DFT results

Q: What does DFT (r2SCAN) give for sigma-9 (114)[1-10] symmetric tilt grain boundary in bcc Mo containing Ag (substituting on the most compressed Mo site, one solute atom per 0.84 nm²) (remark: this method missed its lab check)?
A: The impurity segregation energy with respect to the substitutional position in bulk Mo (negative = attractive) is -0.65 eV.